Simulation summary

PaNaN2 [R-3m] by r²SCAN+rVV10 -> total magnetic moment per atom 0.00 Bohr magnetons per atom